First-principles data

Si, defect pair of an interstitial F atom and a substitutional Pt dopant, spin-polarized, total moment 1 μB at charge state 0 and 0 μB at charge state -1, not the lowest-energy structure but a metastable one at charge state 0 / HSE06 (remark: such values missed their lab check) / ΔE_rel at q = 0, initial geometry q = -1: 0.13 eV / electron–phonon coupling strength (Huang–Rhys factor) in charge state 0, from the geometry of charge state -1: 7.9 / 1D effective phonon energy ħΩ, charge 0, 0/-1 CCD: 16 meV / ΔE_rel at q = -1, initial geometry q = 0: 0.15 eV / electron–phonon coupling strength (Huang–Rhys factor) in charge state -1, from the geometry of charge state 0: 8.6 / 1D effective phonon energy ħΩ, charge -1, 0/-1 CCD: 17 meV
shorted metal-ferroelectric-metal structure of Pca2_1 ZrO2(001) with Ti-terminated TiN(111) as top and bottom electrodes, 8 cation planes thick, rock-salt TiN strained to fit the film, abrupt single-domain model, polarization counted from cubic fluorite, with 1/2 O removed and 1/2 F added for each outermost cation at its top interface, polarized toward the top interface, at the interface that the polarization points toward / r2SCAN+rVV10 (remark: not checked against measurements; the film reconstructed here) / interfacial separation (outermost film cations to first electrode plane): 2.62 Å / buckling of the interfacial electrode plane: 0.19 Å / total Bader charge in the interface-side half of the electrode slab: 3.84 e/nm² / average Bader charge of the film's outermost F atoms: -0.84 e / average Bader charge of the film's outermost O atoms: -1.44 e / Δz_max of the film's F beyond its outermost cations: 0.70 Å
step CHCHCHCHC* → CHCHCHC* + CH* on the (001) surface of η2-CuAl (b < c < a) with Al/Cu termination / optB88-vdW//rev-vdW-DF2 (remark: the same calculation in rev-vdW-DF2 missed its lab check) / forward barrier E_a,fwd, referenced to the adsorbed reactant: 1.42 eV
SiO2/Si(001) stack (structure 3), O atom (bonded to 2 Si at 1.60 to 1.63 Å with an angle of 154°; 4.2 Å from the defect's centre; 0.3 Å into the amorphous SiO2 from the interface) at a Si vacancy with added 3 H (charge -1; 3.3 Å into the Si from the interface) in a stack / r2SCAN ΔSCF on HSE06 geometries (remark: atoms' shifts narrowly missed their lab check; one small model of the interface) / O 1s core-electron binding energy shift (ΔCEBE), zeroed at the interior average of the amorphous SiO2 film without the defect: -1.25 eV
C replacing Si at the Ru(0001)/C54 TiSi2(001) coincidence interface, substituting on the most compressed Si site, one solute atom per 0.79 nm², matched at 1:3 surface cells, rotated by 29.9°, Ru strained by 2% and 1.4%, with a the shortest axis and c the longest / r²SCAN (remark: not checked against measurements; an idealized interface, with no sites tried inside the Ru) / segregation energy from its most stable form, off the lattice sites beside an empty Si site, in bulk TiSi2 (negative if bound): -0.19 eV
c-BP, P-site H, off-site H, q = -1, total spin moment 1 μ_B / PBEsol (partly with r2SCAN force constants) + T-matrix (remark: not checked against measurements; leaves out scattering by the defect's spin or reorientation; from a small supercell, whose images affect the defect strongly) / frequency of the lowest phonon-scattering resonance, sharp or broad, determined from scattering phase shifts: 5.2 THz
adsorbate-free InP(110), reaction Sb(CH3)3(g) → Sb(CH3)2* + CH3* (dissociative adsorption; Sb(CH3)2 goes to the P atom and CH3 to the In atom) at two top atoms that face each other across a trough (bare In and bare P), 1.47 nm² supercell / HSE06-D3(BJ)//r2SCAN+rVV10 (remark: its k-points omit Γ, so the gap may be too wide) / theoretical band gap of the thin slab before the reaction step (surface states included): 2.37 eV / pre-reaction HOMO level of the slab relative to E_vac: -5.83 eV / E_LUMO − E_vac of the slab before reaction: -3.46 eV / theoretical band gap E_g of the thin slab with surface states at the transition-state geometry: 2.08 eV / theoretical thin-slab E_g including surface states in the adsorbed-product state: 2.29 eV
gaseous Ge(MeCp)2, name: bis(methylcyclopentadienyl)germanium / binary-encounter-Bethe (BEB) theory on Hartree-Fock orbitals with an ωB97M-V threshold (remark: not checked against measurements) / k_iz (Maxwellian, T_e = 2 eV): 1.8e-15 m³/s / k_iz (Maxwellian, T_e = 3 eV): 1e-14 m³/s / k_iz (Maxwellian, T_e = 5 eV): 5.3e-14 m³/s / k_iz (Maxwellian, T_e = 10 eV): 2.4e-13 m³/s
polar orthorhombic HfO2 (Pca21), defect pair of Hf-site Ta and Hf-site La, lowest formation energy configuration for each q / HSE06 (remark: not checked against measurements) / lowest principal elastic dipole moment at charge 0 (positive sign: defect expands the lattice): 11.5 eV / intermediate eigenvalue of the elastic dipole tensor in charge state 0 (positive for lattice expansion): 13.4 eV / elastic dipole tensor, max. principal value (q = 0, > 0 for expansion): 20.6 eV
AlOs (Pm-3m), Al-site Li / optB86b-vdW on r2SCAN geometries (remark: not checked against measurements) / solution energy of Li relative to bulk Li and bulk Al: 2.15 eV
non-crystalline In-Ga oxide of metal composition In:Ga = 1:2, O atom (bonded to 2 In and 1 Ga; 2.18 Å from the defect) at an O vacancy with two H 3.5 and 4.1 Å away (charge 0; as two H on metals; the missing O was bonded to 1 In and 2 Ga; the metals nearest to the vacant site are Ga at 2.0 Å, In at 2.0 Å, Ga at 2.3 Å, In at 3.0 Å and In at 3.5 Å) / HSE06 on r2SCAN geometries (remark: such values missed their lab check; a learned potential made the glass) / C_Q (e²qQ/h) of ¹⁷O: 5.86 MHz
single Cu adatom on single-layer WSe2 with its in-plane lattice constant expanded by 1.5% in both directions / transition-state theory on rev-vdW-DF2 with r2SCAN+rVV10's prefactor (remark: the same calculation in r2SCAN+rVV10 missed its lab check on barriers) / hop frequency per pathway in the easiest direction at 25 °C: 1.1e+10 s⁻¹ / hop frequency per pathway in the easiest direction at 100 °C: 3.8e+10 s⁻¹ / hop frequency per pathway in the easiest direction at 250 °C: 1.6e+11 s⁻¹
the gas-phase protolysis TaF5 + CH3C(O)OH → Ta(CH3C(O)O)F4 + HF / PBE0-D3(BJ)//ωB97X-D3(BJ) (remark: the same calculation in ωB97M-V missed its lab check on activation energies; the saddle lies below the separated products) / enthalpy of the singlet transition state relative to the separated reactants at 298 K: -15.9 kJ/mol
wurtzite BeO, interstitial H atom, M_tot = 1 μ_B at q = 0, M_tot = 0 μ_B at q = -1 / HISS (remark: one charge is never the lowest (negative U); such values missed their lab check) / PL FWHM (0 K, electron capture, initial charge 0): 1.15 eV / emission linewidth at 0 K for hole capture by the -1 charge state: 1.15 eV
Si–H hydrolysis of Si(OH)3-H (aqueous, NH3-assisted), microsolvated by 3 extra waters, 1 mol/L etchant, associative route / ωB97M-V/SMD//B3LYP-D4 (remark: this method missed its lab check) / Gibbs free energy barrier at 25 °C (largest rise from the reactants or any preceding minimum): 76.8 kJ/mol / base-10 logarithm of the per-bond Eyring rate in s⁻¹ at 25 °C and an etchant concentration of 1 mol L⁻¹: -0.7 / base-10 logarithm of the second-order rate constant per bond in L/(mol·s) from the Eyring equation at 25 °C and infinite dilution: -0.7
reaction Ru(dmbd)(CO)3* → Ru(CH3C(CH)C(CH2)CH3)(CO)3* + H* on Ru(10-15), dmbd: 2,3-dimethylbutadiene / harmonic transition-state theory on r2SCAN+rVV10//rev-vdW-DF2 (remark: the same calculation in rev-vdW-DF2 missed its lab check on barriers; it probably has a faster way to split) / log₁₀ of the forward rate constant k_f (s⁻¹) at 200 °C: 8.0 / log₁₀ of the forward rate constant k_f (s⁻¹) at 300 °C: 8.9 / log₁₀ of the forward rate constant k_f (s⁻¹) at 400 °C: 9.6 / log10 of the reverse rate constant in s⁻¹ at 300 °C, per site at unit coverages: 0.2